## Mg$_{7}$Al$_{22}$O$_{40}$ in Cm
r²SCAN results
elastic constant (C46): -47.0 GPa

## ZnAlAsS in R3m
r²SCAN results
calculated least direct gap: 1.82 eV

## SrScCmO$_{4}$ in Cmc2$_{1}$
r²SCAN results
nearest neighbours (Sc–O): 2.03 Å
nearest neighbours (Cm–O): 2.24 Å
nearest neighbours (Sr–O): 2.35 Å

## La$_{3}$Co$_{2}$Ga$_{3}$ in C2/m
r²SCAN results
interband ε2 (3 eV): 15
interband ε2 (5 eV): 7.3

## BaYGa$_{3}$O$_{7}$ in Cmm2
r²SCAN shifted to the HSE06 gap results
onset of direct absorption at 1 per μm: 5.08 eV
calculated onset above band gap: 0.05 eV
onset of direct absorption at 10 per μm: 5.91 eV
direct absorption at 589 nm: 0.00 per μm
efficiency of an ideal solar cell 0.5 μm thick by direct absorption: 0.0 %

## Hf$_{3}$CP in Cmcm
r²SCAN results
calculated band gap with spin-orbit coupling: 0.00 eV

## Ba(VO)$_{2}$(PO$_{4}$)$_{2}$ in P2$_{1}$/c
r²SCAN+U results
mean Bader basin volume (Ba): 24.7 Å³
mean Bader basin volume (V): 7.7 Å³
mean Bader basin volume (P): 2.8 Å³
mean Bader basin volume (O): 14.9 Å³

## CaPd$_{2}$P$_{2}$ in I4/mmm
r²SCAN results
resistivity times mean free path along worst axis: 16.2 ×10⁻¹⁶ Ω m²

## Rh$_{3}$Pt$_{12}$Zn in P4/mmm
r²SCAN results
mean Bader charge (Rh): 0.29 e
mean Bader charge (Pt): -0.14 e
mean Bader charge (Zn): 0.81 e

## Zr$_{3}$Ni$_{2}$Ge$_{4}$ in C2/m
r²SCAN results
elastic constant (C46): 5.0 GPa

## Fr$_{2}$NaMnH$_{6}$ in P$\bar{3}$m1
r²SCAN results
sizes of spin moments (with spin-orbit coupling, Mn): 1.60 μB

## Y$_{2}$PtSi in Amm2
r²SCAN results
interband ε2 (3 eV): 8.0
interband ε2 (5 eV): 9.4